crystal  space group  theory  net moment [μB per atom]
monoclinic GeIr2Mg2  C2/c  r2SCAN  0.00
tetragonal Ba4O12Os2TiZn  P4/mmm  r2SCAN  0.00
GdY3S3  Pm-3m  r2SCAN  0.00
orthorhombic AlClO  Pmmn  optB86b-vdW  0.00
ScHf2Nb2N4  R-3m  r2SCAN  0.00
orthorhombic AlGeSc  Cmcm  r2SCAN  0.00
orthorhombic LiNaS4Ta2  Pnnm  r2SCAN  0.00
monoclinic AlB2GaO6  C2/c  r2SCAN  0.00